Computed values

compound, symmetry, system, method, result
V6IrPd, No. 200, Mössbauer signal from 193Ir nuclei, DFT (r2SCAN), isomer shift against Ir metal (Ir) 2.42 mm/s; quadrupole splitting (Ir) 0.00 mm/s
Ba2LaIr, No. 160, Mössbauer signal from 193Ir nuclei, DFT (r2SCAN), isomer shift against Ir metal (Ir) 3.32 mm/s
Mg8Ir2Au, No. 12, Mössbauer signal from 193Ir nuclei, DFT (r2SCAN), isomer shift against Ir metal (Ir) 0.73 mm/s
Y4IrAu3, P4/mmm, 193Ir Mössbauer spectrum, DFT (r2SCAN), isomer shift against Ir metal (Ir) 1.55 mm/s
LaIr4Sn6, No. 121, Mössbauer signal from 193Ir nuclei, DFT (r2SCAN), isomer shift against Ir metal (Ir) -0.72 mm/s
V5Mn4Ir, No. 123, Mössbauer signal from 193Ir nuclei, DFT (r2SCAN), isomer shift against Ir metal (Ir) 1.19 mm/s
IrSiSe, No. 14, Mössbauer signal from 193Ir nuclei, DFT (r2SCAN), isomer shift against Ir metal (Ir) -0.08 mm/s
Y3Ir2Ge4, C2/m, 193Ir Mössbauer spectrum, DFT (r2SCAN), isomer shift against Ir metal (Ir) 0.12 mm/s
Hf2Ni3IrSi4, No. 115, Mössbauer signal from 193Ir nuclei, DFT (r2SCAN), isomer shift against Ir metal (Ir) 0.48 mm/s
BaIrAuSb2, No. 129, Mössbauer signal from 193Ir nuclei, r²SCAN+rVV10, isomer shift against Ir metal (Ir) -0.05 mm/s
Cs2TlIrCl6, Fm-3m, 193Ir Mössbauer spectrum, r²SCAN+rVV10, isomer shift against Ir metal (Ir) -2.03 mm/s; quadrupole splitting (Ir) 0.00 mm/s
Y2IrO6, No. 136, Mössbauer signal from 193Ir nuclei, DFT (r2SCAN), isomer shift against Ir metal (Ir) 0.81 mm/s
YIr, No. 62, Mössbauer signal from 193Ir nuclei, DFT (r2SCAN), isomer shift against Ir metal (Ir) 1.95 mm/s
VFe2Ir, No. 123, Mössbauer signal from 193Ir nuclei, DFT (r2SCAN), isomer shift against Ir metal (Ir) 1.33 mm/s
MnIrZnGa, No. 216, Mössbauer signal from 193Ir nuclei, DFT (r2SCAN), isomer shift against Ir metal (Ir) -0.23 mm/s; quadrupole splitting (Ir) 0.00 mm/s
Mg2Ir2B, No. 65, Mössbauer signal from 193Ir nuclei, DFT (r2SCAN), isomer shift against Ir metal (Ir) 0.02 mm/s